First-principles data

BeS2Zn [R3m], +3% biaxial strain parallel to (0001), zero out-of-plane strain; PBE+U; directional harmonic mean hole mass ⟨1/mh*⟩⁻¹ 0.487 m_e; E_strain 16.33 meV/atom; mean in-plane stress (negative in compression) 4.969 GPa
BiLiO12V4 [P-1], at p = 7.5 GPa; LAK; directional harmonic mean hole mass ⟨1/mh*⟩⁻¹ 0.887 m_e
titanium oxyfluoride [P4/mmm], at p = 3 GPa; DFT (LDA); directional harmonic mean hole mass ⟨1/mh*⟩⁻¹ 0.551 m_e
CaSrNF [R3m]; DFT-PBEsol (remark: doubtful); directional harmonic mean hole mass ⟨1/mh*⟩⁻¹ 2.748 m_e